When Ni3MgLi2H9 [P-3m1, no. 164] is calculated with HSE06, the theoretical energy gap is 0.00 eV.